tetragonal Ca4AuSn3 (P4/mmm); DFT-r2SCAN; D(EF) 0.38 per eV per atom
tetragonal Nb2MoAl (P4/mmm); DFT-r2SCAN; single-crystal elastic constant C11 257 GPa; single-crystal elastic constant C12 147 GPa; single-crystal elastic constant C13 143 GPa; single-crystal elastic constant C33 257 GPa; single-crystal elastic constant C44 87.2 GPa; single-crystal elastic constant C66 92.2 GPa
melilite-type Er2Be2GeO7; DFT-r2SCAN; average atomic basin volume of erbium from Bader analysis 12.6 Å^3; average atomic basin volume of beryllium from Bader analysis 1.3 Å^3; average atomic basin volume of germanium from Bader analysis 7.0 Å^3; average atomic basin volume of oxygen from Bader analysis 13.3 Å^3
Ca2La2In2N (I41/amd); DFT-r2SCAN; L* (CIELAB colour) 78; redness (a*) -1; b* (CIELAB color) 0.00; C* (CIELAB color) 1
orthorhombic Sr2Pt3Si5 (Ibam); DFT-r2SCAN; hyperbolic bandwidth 0.00 eV; mean ε2 over 800–2500 nm (interband only, no Drude term) 38
monoclinic In4GaS6 (Cc); DFT-HSE06; calculated band gap with SOC 0.00 eV
rhombohedral VFeCo4Ga2 (R-3m); DFT-r2SCAN; Bader partial charge averaged over V sites 1.03 e; Bader partial charge averaged over Fe sites 0.38 e; Bader partial charge averaged over Co sites -0.41 e; Bader partial charge averaged over Ga sites 0.11 e
tetragonal YTi4Co5 (P4/mmm); DFT-r2SCAN; bare plasma frequency ωpl 3.45 eV; rms band velocity at the Fermi level 3.59 ×10⁵ m/s; ρ0λ product 16.0 ×10⁻¹⁶ Ω m²; plasma frequency along the direction where it is lowest 2.78 eV; Drude plasma energy (maximum over directions) 3.73 eV; ρλ product along the best axis 14.1 ×10⁻¹⁶ Ω m²
orthorhombic SrAu4Ga (Cmcm); DFT-r2SCAN; average atomic basin volume of strontium from Bader analysis 17.3 Å^3; average atomic basin volume of gold from Bader analysis 23.2 Å^3; average atomic basin volume of gallium from Bader analysis 13.9 Å^3
MgPtSc2O6 (R-3); r2SCAN+SOC; spin splitting ΔEVB 0.00 meV; VB spin-splitting coefficient α 0.00 eV Å; spin splitting ΔCB 0.00 meV; spin-splitting coefficient α for conduction electrons 0.00 eV Å
tetragonal Ag4Zn3Al (I4/mmm); DFT-r2SCAN; formation energy from the elements -0.02 eV/atom
tetragonal Ca4AuZn2 (I4/mmm); DFT-r2SCAN; ρλ along the worst axis 18.8 ×10⁻¹⁶ Ω m²
rhombohedral CaPd4CuGa2 (R-3m); DFT-r2SCAN; reflectance at 450 nm 49 %; reflectance at 550 nm 55 %; reflectance at 633 nm 59 %; reflectance at 650 nm 59 %
monoclinic Ca2ZrMoO6 (P21/c); r2SCAN+U; energy above hull (E_hull) 8 meV atom⁻¹; density ρ 4.84 g/cm3
Cr3S4-type Co3Se4; DFT-r2SCAN; single-crystal elastic constant C11 136 GPa; single-crystal elastic constant C12 67.8 GPa; single-crystal elastic constant C13 37.6 GPa; single-crystal elastic constant C22 196 GPa; single-crystal elastic constant C23 49.8 GPa; single-crystal elastic constant C33 157 GPa
orthorhombic Sr2ErCu2GaO7 (Ima2); r2SCAN+U; Bader partial charge averaged over Sr sites 1.61 e; Bader partial charge averaged over Er sites 2.20 e; Bader partial charge averaged over Cu sites 1.10 e; Bader partial charge averaged over Ga sites 1.84 e; Bader partial charge averaged over O sites -1.35 e